Calculated properties

We ran r2SCAN+rVV10 on the etch step (*NH)2(*O)Si(OH) + HF(g) → (*NH)2SiF(OH) + *OH (HF breaking the Si-O back bond, with a neighbouring group of the surface as the proton's relay) on amorphous Si2N2O with surface concentrations [NH2] = 1.7 nm⁻², [OH] = 3.4 nm⁻² and [NH] = 3.4 nm⁻² (Si center, neighbors before reaction O (1.62 Å), O (1.66 Å), N (1.70 Å) and N (1.73 Å), scission of the 1.66 Å bond, 1.18 nm² cell) (remark: one patch of a glass that a learned potential made; one site of one small amorphous model; the saddle covers only a later part of the step; the surface is metastable, as it has a lower form) and found that its ZPE correction to the activation energy from the adsorbed state is -0.08 eV. We ran r2SCAN+rVV10 on the reaction AsH2* → AsH* + H* (decomposition of an adsorbed fragment; the group's H moves to a surface Ge atom that is two bonds from its site, and its As atom bonds to a surface Ge atom that is two bonds from its site) at the two atoms of one dimer (Ge-AsH2 and Ge-H) on Si(001) 2×1 surface with the first layer replaced by Ge, without co-adsorbates (surface supercell of 2.36 nm²) (remark: a bare dimer is flat rather than buckled in some state; its electronic state is in doubt) and found that its zero-point vibrational energy correction to the barrier height is -0.10 eV. We ran r2SCAN+rVV10 on the etch step *Ga + *PH2 + HCl(g) → *Ga-Cl + PH3(g) (HCl turning PH2 into PH3; once the site has reacted with 2 HCl) on bare GaP(110) (1.25 nm² cell) (remark: the saddle may be that of another motion) and found that its zero-point correction to the activation barrier from the adsorbed state is -0.08 eV and its ZPE(TS) − ZPE(separated reactants) is 0.03 eV. When the etch step COF2(g) → COF (on 1 Ge) + F (on 1 Ge) (COF2 breaking its C-F bond) on bare Ge(111), with adatoms and rest atoms (2×2) (in-plane cell area of 1.66 nm²) is calculated with r2SCAN+rVV10 (remark: other bonds change too), the zero-point correction to the activation barrier (from an intermediate) is -0.06 eV and the ZPE correction to ETS (referenced to the separated reactants) is -0.05 eV. When the reaction Si-H* + Ti(NMe2)4 → Si-NMe2* + TiH(NMe2)3 (ligand's swap with surface hydrogen) on Si(100)-2×1 fully terminated by H–Si–Si–H dimers (simulation cell of area 1.18 nm²) is calculated with r2SCAN+rVV10, the zero-point energy correction to the activation barrier from the adsorbed state is 0.00 eV, the ΔZPE‡ relative to the separated reactants is 0.01 eV, the ZPE(adsorbed pre-reaction complex) − ZPE(separated reactants) is 0.01 eV and the reaction zero-point energy change ΔZPE (infinitely separated reactants to infinitely separated products) is -0.01 eV. We ran r2SCAN+rVV10 on the reaction H* + H* → H2(g) (recombinative desorption) at two bonded surface atoms (Ga-H and P-H) on otherwise clean GaAs(110) surface (surface supercell of 1.35 nm²) and found that its zero-point vibrational energy correction to the barrier height is -0.10 eV and its zero-point energy correction to the reaction energy to the separated products is -0.14 eV. We ran r2SCAN+rVV10 on the ligand transfer F* + TiCl4 → Cl* + TiFCl3, which hands Cl to the added Zn atom (originally bonded to 5 F) on ZnF2(110) with one added ZnF2 unit (cell area 1.65 nm²) (remark: the saddle may be that of another motion) and found that its zero-point correction to the activation barrier from the adsorbed state is -0.02 eV and its ZPE(TS) − ZPE(separated reactants) is 0.01 eV. We ran r2SCAN+rVV10 on the reaction O-AlMe(OiPr)* + H2O → O-Al(OH)(OiPr)* + CH4 (co-reactant's ligand exchange; following O-H* + AlMe2(OiPr) → O-AlMe(OiPr)* + CH4; the grafted Al is bonded to two O and one OH of the surface) on hydroxylated monoclinic ZrO2(001), with 7.5 bridging OH per nm² (1.07 nm² cell) and found that its zero-point energy correction to the activation barrier from the adsorbed state is -0.10 eV, its ΔZPE‡ relative to the separated reactants is 0.01 eV, its ZPE(adsorbed pre-reaction complex) − ZPE(separated reactants) is 0.11 eV and its reaction zero-point energy change ΔZPE (infinitely separated reactants to infinitely separated products) is 0.09 eV.